Fe-Co-Pt-Cu compound Fe₅CoPtCu (P4/mmm) / r2SCAN / total magnetic moment per atom 2.0 μ_B/atom